Computed values

compound  system  theory  remark  result
ZnO  Si dopant on a Zn site (SiZn), charge +2, atom: O with 1 Si at 1.66 Å and 3 Zn at 2.14 to 2.15 Å, 1.7 Å from the defect  r2SCAN ΔSCF  such values missed their lab check  O 1s BE shift vs. pristine crystal 2.08 eV; initial-state term of ΔE_B(O 1s) (defective minus perfect crystal) 1.71 eV; final-state contribution to the O 1s core-level shift relative to the perfect crystal 0.37 eV
low-density amorphous InGaZnO4 (4.75 g/cm³)  O atom (of a hydroxyl; neighbours Ga at 1.89 Å (which has 4 O), Zn at 2.02 Å (4 O); H at 0.966 Å; 0.97 Å from the defect) at an O vacancy holding two H (charge +2; as one H on metal and a hydroxyl; the missing O was bonded to 2 In and 1 Zn; nearest metals In at 2.0 Å, Zn at 2.5 Å, Zn at 2.8 Å, Zn at 3.7 Å and Ga at 4.0 Å)  r2SCAN ΔSCF  a learned potential made the glass; includes a lasting rearrangement of the glass; without the cell's charged background, about 0.2 eV higher per unit of positive charge  core-electron binding energy shift ΔCEBE of O 1s from the O mean in the defect-free film 1.91 eV
Ru(0001) surface with a monolayer of hydrogen adsorbed at fcc hollow sites  O atom (bonded to 3 Ru of the surface) of adsorbed atomic O, coverage 0.99 per nm²  PBEsol ΔSCF on r2SCAN+rVV10 geometries  not checked against measurements; at best metastable, as a reacted form is lower; a bond of the surface opens  O 1s binding energy shift relative to O bonded to 2 H in gas-phase H2O, with the work function of the adsorbate-free surface added -4.54 eV
alpha-quartz SiO2  B–C complex (BSi–CO), charge +1, atom: O with 1 C at 1.28 Å and 1 Si at 1.76 Å, 1.3 Å from the defect  HSE06 ΔSCF on r2SCAN geometries  such values missed their lab check  O 1s BE shift vs. pristine crystal 3.39 eV